First-principles data

crystal; symmetry; method; result
BiPd12Mg3; No. 123; r2SCAN; bulk modulus 144 GPa
HfAuZn2; F-43m; r2SCAN; states at the Fermi level 0.30 per eV per atom
SnCu4La2Ge3; No. 115; r2SCAN; "electrons per atom (filled shells, Sn 5s) 1.4; band centre from the Fermi level (filled shells, Sn 5s) -7.59 eV; electrons per atom (filled shells, Sn 5p) 2.8; band centre from the Fermi level (filled shells, Sn 5p) -3.31 eV; electrons per atom (filled shells, Ge 4s) 1.5; band centre from the Fermi level (filled shells, Ge 4s) -8.62 eV"
Pt8V2Nb; No. 12; r2SCAN; states at the Fermi level 0.79 per eV per atom